Computed values

r²SCAN+D3(BJ) gives a vanadium dopant on a Zr site in 1T-Te2Zr (site fraction 1/9) a lattice parameter a of 3.955 Å, a lattice parameter c of 6.678 Å, a mean dopant-site bond length (CN = 6) of 2.817 Å and a relative variation of the volume per atom of -1.790 %.
HSEsol gives tetragonal La3RhSe2 (I4/mmm, tetragonal) a computed E_gap of 0.0 eV.
r2SCAN predicts that rhombohedral Co3Nb(0001) (R-3m, rhombohedral) (d_slab = 14.4 Å) has a total magnetic moment per atom of 0.5 μB per atom.
r2SCAN gives a neutral Si vacancy in Ti3SiGe2 (P63/mmc) (36-atom cell, from the pure elements) a defect formation energy of 2.6 eV.
In experiments on GeNi2O4 (Fd-3m), the ordered moment is 2.2 μB (spinel, for Ni, neutron diffraction). rSCAN predicts that cubic GeNi2O4 (Fd-3m, cubic) has a largest atomic spin magnetic moment of 1.654 Bohr magnetons.
r2SCAN predicts that hexagonal CuNbPt(11-20) (P-6m2, hexagonal) (d_slab = 4.3 Å) has a nearest-neighbor distance averaged over all atoms of 2.708 Å, a slab thickness between the outermost nuclei of 2.796 Å and a shortest interatomic distance of 2.707 Å.
HSE06 gives tetragonal CoGa4Sc5 (P4/mmm, tetragonal) a computed E_gap of 0.0 eV.
r²SCAN+D3(BJ) gives a P dopant on a S site (P_S) (site 1 of 6) in monoclinic S6TaW2 (Cm, monoclinic) (site fraction 1/30) a substitution energy of 2.0 eV.